DFT results

ZnPbO3 (space group R-3) / r2SCAN / theoretical density: 8.676 g/cm³ / avg. NN distance r_NN: 2.064 Å / a-axis lattice constant: 5.460 Å / unit cell dimension c: 14.26 Å / mean bond length between the Pb site and its 6 nearest neighbours: 2.201 Å
Na2CdO2 (space group I4/mmm) / r2SCAN / theoretical density: 4.153 g/cm³ / avg. NN distance r_NN: 2.116 Å / a-axis lattice constant: 3.370 Å / unit cell dimension c: 13.41 Å / mean bond length between the Na site and its 5 nearest neighbours: 2.400 Å
Cu5InTe (space group P4/mmm) / r2SCAN / theoretical density: 8.378 g/cm³ / avg. NN distance r_NN: 2.687 Å / a-axis lattice constant: 3.835 Å / unit cell dimension c: 7.547 Å / Cu-site bond distance averaged over the first neighbor shell: 2.697 Å
In2AlSbAs2 (space group P3m1) / r2SCAN / theoretical density: 5.104 g/cm³ / avg. NN distance r_NN: 2.588 Å / a-axis lattice constant: 4.319 Å / unit cell dimension c: 10.64 Å / mean bond length between the Sb site and its 4 nearest neighbours: 2.763 Å